DFT results

* O-covered Ir(111) (0.25 ML, fcc sites, 2×2), surface Ir atom (bonded to 9 Ir, and to Cl of the adsorbate; 1.2 Å below the adsorbate-free surface's top heavy atom) beside adsorbed atomic Cl, coverage 0.98 per nm²: r²SCAN on r²SCAN+rVV10 geometries initial-state Bader charge of Ir (no core hole) 0.14 e, Bader atomic charge q(Ir) in the core-hole final state, hole charge counted -0.04 e